Simulation summary

Co4Pd (space group Cmcm), +1.5% uniaxial strain along [100] | DFT (PBE) | a 13.33 angstrom | b 4.382 angstrom | c-axis lattice parameter 4.098 angstrom | volumetric mass density 9.496 g/cm^3 | average nearest-neighbor distance ⟨d$_{NN}$⟩ 2.471 angstrom | shortest Co–X distance (X in the first shell) 2.444 angstrom
FePd$_{2}$PtNi$_{4}$ (space group P4mm), +2.25% axial strain along [001] at fixed cross-section | DFT (r2SCAN) | DOS near E$_{F}$ (about ±0.2 eV) 0.983 states/eV per atom | spin polarisation near the Fermi level -68.48 % | largest local spin magnetic moment μ$_{spin}$ 3.279 μ_B | total energy per atom referenced to zero strain 5.202 meV per atom | σ$_{uniaxial}$ (tensile > 0) 5.752 GPa
MoReS$_{4}$ (space group P-6m2), under 1.5 GPa pressure | PBE+D3(BJ) | a 3.118 angstrom | c-axis lattice parameter 11.77 angstrom | volumetric mass density 6.879 g/cm^3 | average nearest-neighbor distance ⟨d$_{NN}$⟩ 2.394 angstrom | shortest S–X distance (X in the first shell) 2.393 angstrom | maximum distance from S to its first-shell neighbors 2.395 angstrom
SrTi$_{2}$B$_{2}$O$_{7}$ (space group R32), +3% [11-20] uniaxial strain | PET-OMat-S (machine-learned potential) | volume 16 A^3/atom